DFT results

- GaAg$_2$ZnLa$_4$ [R3m], R3m chemical order, 25% hetero-pairs: r²SCAN energy of formation -0.39 eV per atom
- triuranium octoxide [Cmmm], (010) biaxial strain, ε = +2.25%: GGA-PBEsol (remark: doubtful) density of states within about 0.4 eV of the Fermi level 0.941 states/eV per atom, spin polarisation near the Fermi level 71.44 %